the reaction ZrI4* → ZrI3* + I* on Al-terminated D023-ZrAl3(110) / rev-vdW-DF2 (remark: this method missed its lab check) / barrier height from the adsorbed reactant to the transition state 0.58 eV / apparent activation barrier, referenced to the gas-phase reactant -2.19 eV
the reaction HCHO* → CH2* + O* on Rh(100) / r²SCAN+rVV10//rev-vdW-DF2 (remark: the same calculation in rev-vdW-DF2 missed its lab check) / barrier height from the adsorbed reactant to the transition state 1.11 eV / apparent activation barrier, referenced to the gas-phase reactant -0.74 eV
elementary step *Al(CH3CH(CH2)CH3)2Cl → *Al(CH3CH(CH2)CH3)Cl + *CH3CH(CH2)CH3 over the Al-terminated NiAl (100) facet / r²SCAN+rVV10//rev-vdW-DF2 (remark: the same calculation in rev-vdW-DF2 missed its lab check) / barrier height from the adsorbed reactant to the transition state 0.35 eV / apparent activation barrier, referenced to the gas-phase reactant -2.06 eV
the reaction Co(Me-amd)2* → Co(CH3NC(CH2)NCH3)(Me-amd)* + H* on Si-terminated CoSi2(111) precovered with 16.1 Si per nm², 1.49 nm² cell, Me-amd: N,N'-dimethylacetamidinate / rev-vdW-DF2 (remark: this method missed its lab check on clean surfaces' barriers) / barrier height from the adsorbed reactant to the transition state 1.40 eV / apparent activation barrier, referenced to the gas-phase reactant -2.51 eV
dissociation of adsorbed AlH(CH3)2 into Al(CH3)2* and H* on Al-terminated Al3Ti(110) bearing 3.6 N(CH3)2 per nm², periodic surface cell of 1.4 square nanometres / rev-vdW-DF2 (remark: this method missed its lab check on clean surfaces' barriers; the layer rearranges into a higher form than its reference, and a lower one may exist; an adsorbed state may be short-lived; it may split as it lands; only an estimate, as no saddle converged) / barrier height from the adsorbed reactant to the transition state 0.01 eV
reaction HfCpCl3* → HfCl3* + (Cp)* on Hf/N-terminated HfN(100) / RPBE//rev-vdW-DF2 (remark: DFT didn't follow the whole path) / barrier height from the adsorbed reactant to the transition state 0.81 eV / apparent activation barrier, referenced to the gas-phase reactant -0.63 eV
SiCl3N(CH3)2* → SiCl2N(CH3)2* + Cl* on Si-terminated HfSi(210) (b < c < a) / r²SCAN+rVV10//rev-vdW-DF2 (remark: the same calculation in rev-vdW-DF2 missed its lab check) / barrier height from the adsorbed reactant to the transition state 0.18 eV / apparent activation barrier, referenced to the gas-phase reactant -0.82 eV
release of N,N'-dimethylacetamidinate from adsorbed Al(Me-amd)(C2H5)2 as Me-amd*, leaving Al(C2H5)2*, on Al/Ru-terminated RuAl(110), Me-amd: N,N'-dimethylacetamidinate / optB88-vdW//rev-vdW-DF2 (remark: the same calculation in rev-vdW-DF2 missed its lab check) / barrier height from the adsorbed reactant to the transition state 0.26 eV / apparent activation barrier, referenced to the gas-phase reactant -2.05 eV
the reaction RuCl* → Ru* + Cl* on Ru/Si-terminated CsCl-type RuSi(110) precovered with 14.4 Si per nm², 0.97 nm² cell / r²SCAN+rVV10//rev-vdW-DF2 (remark: the same calculation in rev-vdW-DF2 missed its lab check on clean surfaces' barriers; an adsorbed state may be short-lived; the surface itself rearranges) / barrier height from the adsorbed reactant to the transition state 0.09 eV
reaction Al(N(CH3)2)(Cp)* → Al(N(CH3)2)* + (Cp)* on Al/Cu-terminated η2-CuAl(001) (axes b < c < a) / r²SCAN+rVV10//rev-vdW-DF2 (remark: the same calculation in rev-vdW-DF2 missed its lab check) / barrier height from the adsorbed reactant to the transition state 0.53 eV
elementary step NiCl2* → NiCl* + Cl* on δ-phase Ni2Si(100) in the b < a < c axis setting (Ni termination) with I pre-adsorbed at 5.7 per nm², periodic surface cell of 1.05 square nanometres / rev-vdW-DF2 (remark: this method missed its lab check on clean surfaces' barriers; it may split as it lands; the barrier may be too low, as DFT didn't follow the whole path) / barrier height from the adsorbed reactant to the transition state 0.89 eV
the reaction Ir(EtCp)(chd)* → Ir(EtCp)* + chd* on Ir(211) precovered with 1.6 (EtCp) per nm², 1.82 nm² cell, chd: 1,3-cyclohexadiene / optB88-vdW//rev-vdW-DF2 (remark: the same calculation in rev-vdW-DF2 missed its lab check on clean surfaces' barriers; an adsorbate's ring lies on the surface, and has nearly left its metal) / barrier height from the adsorbed reactant to the transition state 0.72 eV